First-principles data

r2SCAN+rVV10 predicts that the (103) surface plane of Cu2MgSnTe4 (I-4) (Te termination above Mg, from the bulk band edges) has a VBM depth below vacuum of 4.73 eV.

HSE06 predicts that the (20-1) surface plane of SrSn(PO4)2 (C2/c) (a half-occupied layer of Sr termination above O, from the bulk band edges) has a VBM depth below vacuum of 8.69 eV.

r²SCAN predicts that the (100) surface plane of CuAlTeO6 (P4_2nm) (3 O termination above CuAlTe, pattern: 1 of 2 that end so, from the bulk band edges) has a VBM depth below vacuum of 8.14 eV.

r²SCAN predicts that the (100) surface of Bi2Cu2O2TeSe (P4mm) (ending in BiCuOTe over BiCuOSe, from the bulk band edges) has a VBM depth below vacuum of 4.05 eV.

HSE06 predicts that the (011) surface plane of Y3TaO7 (Cmcm) (O termination above 2 O, from the bulk band edges) has a VBM depth below vacuum of 7.03 eV.

r2SCAN+rVV10 gives the (100) surface plane of PSe (P2_1/c) (Se termination above PSe, from the bulk band edges) a VBM depth below vacuum of 5.65 eV.

HSE06 gives the (110) surface plane of Y3Cu3Sb4 (I-43d) (a half-occupied layer of Sb termination above YCu, from the bulk band edges) a VBM depth below vacuum of 4.93 eV.

HSE06 predicts that the (011) surface plane of Li2BeSiO4 (lithium beryllium silicate) (Pc) (a half-occupied layer of Li termination above LiO, from the bulk band edges) has a VBM depth below vacuum of 7.35 eV.